K4LiPa3S8 in R-3m
functional: HSE06
calculated energy gap: 0.00 eV

Sc5Mo2C7 in Cmmm
functional: r²SCAN
calculated energy gap: 0.00 eV

CaCoNpO6 in P-31c
functional: r2SCAN+U
calculated energy gap: 1.12 eV

LaAuSn in P-6m2
functional: HSE06
calculated energy gap: 0.00 eV

C14H7N4O12Rb in P-1
functional: HSE06
calculated energy gap: 3.59 eV

DyCuSn in P63/mmc
functional: HSE06
remark: 4f levels left out
calculated energy gap: 0.00 eV

HgCd2O3 in Imm2
functional: HSE06
calculated energy gap: 0.31 eV

Ag3FeBr2F6 in C2
functional: r2SCAN+U
calculated energy gap: 0.00 eV

Zr(HPO3)2 in P-3m1
functional: HSE06
calculated energy gap: 6.05 eV

Y3ScAs4 in P2/c
functional: HSE06
calculated energy gap: 0.00 eV

kagome-staircase Mn3V2O8
functional: HSE06
calculated energy gap: 2.99 eV

Rb2SrSnBr6 in P21/c
functional: r2SCAN+rVV10
calculated energy gap: 3.55 eV